DFT results

[HSE06] B3Se (P-3m1, trigonal): calculated band gap Eg = 3.77 eV
[r2SCAN+DMFT at 600 K with a fixed double counting, paramagnetic] Sc2FeCoRu2Sb2 (P-4m2, tetragonal), double counting: fixed, bands: r2scan, kelvin: 600: DMFT bandgap Eg in the PM phase = 0.0 eV, largest long-lived local moment along one axis in paramagnetic DMFT = 0.68 Bohr magnetons, largest DMFT instantaneous on-site magnetic moment (z component) = 1.72 Bohr magnetons
[r2SCAN] LaF3 (P-3m1): electronic contribution to the dielectric constant from r2SCAN = 2.32
[r2SCAN] In2SiO5 (P21/c): magnetization M = 0.00 μB/atom